When the (100) surface of YTe2 in P4/nmm (ending in half a plane of YTe2 over YTe2) is calculated with r²SCAN+rVV10, the work function is 4.36 eV.
When a (11-20) slab of ZrRhGa in P-62m, No. 189 (terminated by 2 Ga over 3 Rh) is calculated with r2SCAN, the work function is 4.28 eV.
We ran r2SCAN on the (10-12) surface of LaCuSn in P63/mmc (ending in CuSn over 2 La) and found that its work function is 3.22 eV.
We ran r2SCAN on a (0001) slab of LaRu3Si2 in P6/mmm, No. 191 (terminated by half a plane of Ru over LaSi2) and found that its work function is 3.76 eV.
When a (10-11) slab of CaNiAs in P-6m2, No. 187 (terminated by As over Ca) is calculated with r2SCAN, the work function is 4.02 eV.
We ran r2SCAN on a (011) slab of AgPdRhO4 in Imma, No. 74 (terminated by half a plane of Pd over Ag) and found that its work function is 4.51 eV.
We ran r²SCAN+rVV10 on the (101) surface of Ba6Bi3O2 in I4/mmm (ending in Ba over O) and found that its work function is 2.73 eV.
When a (001) slab of VCoGe in Pnma, No. 62 (terminated by Ge over V) is calculated with r2SCAN, the work function is 4.42 eV.
We ran r2SCAN on a (103) slab of Mg4Ag3 in I4/mmm, No. 139 (terminated by half a plane of Ag over Mg, Mg, Ag and Ag) and found that its work function is 3.78 eV.
We ran r2SCAN on the (001) surface of MnFe3Si8 in P4/mmm (ending in Si over Fe, Si, Si, Fe, Si, Si and Mn) and found that its work function is 5.61 eV.
When a (001) slab of ThCr2Si2-type TbIr2Si2 (terminated by Tb over Si) is calculated with r2SCAN, the work function is 2.73 eV.
We ran r2SCAN on the (100) surface of HfRh in Pm-3m (ending in Rh over Hf) and found that its work function is 4.45 eV.
When a (001) slab of SrPtZn in Pnma, No. 62 (terminated by Sr over Pt) is calculated with r2SCAN, the work function is 2.35 eV.
We ran r2SCAN on a (001) slab of YCoSn in Pnma, No. 62 (terminated by Y over Sn) and found that its work function is 2.99 eV.
We ran r2SCAN on a (01-12) slab of mu-Ta7Fe6 (terminated by Ta over Fe) and found that its work function is 4.26 eV.
We ran r2SCAN on the (001) surface of CaPdAl in Pbcm (ending in CaPd over Al) and found that its work function is 2.96 eV.
Experimentally, the (100) surface of Ag (Fm-3m) has a work function of 4.28 eV (single crystal, (100) face). We ran r2SCAN on a (100) slab of 3C-elemental silver (terminated by Ag over Ag) and found that its work function is 4.22 eV.
We ran r2SCAN on a (111) slab of TiRuRhGa in F-43m, No. 216 (terminated by half a plane of Ti over Ru) and found that its work function is 3.40 eV.
We ran r2SCAN on the (210) surface of Y5Al3C4 in P4/mbm (ending in Al (out of AlC) over Y (out of Y3Al), C (out of AlC) and C) and found that its work function is 3.58 eV.
We ran r2SCAN on a (011) slab of Sc2ZrN3 in Immm, No. 71 (terminated by half a plane of Sc over N and Zr) and found that its work function is 2.54 eV.
When a (100) slab of Sc2SbSe in Pnma, No. 62 (terminated by Sb (out of SbSe) over Sc, Sc, Se (out of SbSe), SbSe, Sc, Sc, Sc, Sc, SbSe and SbSe) is calculated with r2SCAN, the work function is 4.09 eV.
We ran r2SCAN on a (131) slab of Nb2B3 in Cmcm, No. 63 (terminated by B over B and Nb) and found that its work function is 4.29 eV.
When a (001) slab of murashkoite (iron(III) phosphide) (terminated by P over Fe) is calculated with r2SCAN, the work function is 5.24 eV.
We ran r2SCAN on the (001) surface of TiTa5C4 in C2/m (ending in Ta over C and Ta) and found that its work function is 4.28 eV.